Task: estimate the HISS result for a (100)-oriented surface of Pd4AuIn (C2/m) (16.8 Å thick) (remark: doubtful).
Answer: density of states within about 0.2 eV of the Fermi energy 0.272 states/eV per atom

Task: estimate the r2SCAN+SOC result for the (11-20) surface of Ga4BAs3Sb2 (R3m) (6.0 Å film).
Answer: γ_surf 0.7 J m⁻²

Q: What does DFT-HSE06 give for Cs2Mg2Zn6AsP5 (Fmm2)?
A: The effective mass of electrons is 0.25 m_0.

Q: What does PET-OMat-S (machine-learned potential) give for a (100)-oriented surface of Li3NbO4 (I4/mmm) (6.1 Å thick)?
A: The γ_surf is 0.6 J m⁻².

Q: What does DFT-PBEsol give for GeSi8C (R3m)?
A: The atomic volume is 18 Å^3/atom.

Q: What does MVS give for Rh8Pd (I4/mmm)?
A: The calculated band-gap energy is 0.0 eV.

Q: What does DFT-PBEsol give for CrCo2 (Cmcm)?
A: The lowest ω_opt(Γ) (< 0 if imaginary) is 152.8 1/cm.

Task: estimate the MVS result for the (10-10) surface of InGa3Al2N6 (P31m) (4.8 Å film).
Answer: calculated direct gap E_g,dir 2.157 eV

Q: What does SG4 give for RbAg2AuSe2 (C2/m)?
A: The effective mass of electrons is 0.35 m_0.

Q: What does DFT-HSE06 give for Ni5Cu6 (C2/m)?
A: The calculated band-gap energy is 0.0 eV.

Q: What does DFT-HSE06 give for Br_F in a sheet of CuF3 (sublattice concentration 1/24) (remark: doubtful: two programs disagree under PBEsol)?
A: The calculated HOMO-LUMO gap is 2.017 eV, the net spin magnetization integrated over the cell is 16 Bohr magnetons and the largest local spin magnetic moment μ_spin is 1.283 Bohr magnetons.

Q: What does vdW-DF-cx give for RuRhAlSi (F-43m)?
A: The density of states within about 0.4 eV of the Fermi energy is 0.345 states/eV per atom.